DFT results

- NiCl2(10-14) with one added NiCl2 unit, added Ni atom (originally bonded to 4 Cl) carrying 2 PEt3, 1.44 nm² cell: r2SCAN+rVV10 (remark: another spin state is close in energy) QTAIM charge of the Ni atom 0.57 e, sum of the Bader charges of the ligands 0.71 e, outward shift of the Ni atom 1.15 Å, smallest bond length linking the nickel atom to the surface 2.14 Å, remaining surface coordination of the Ni atom, ligands excluded 2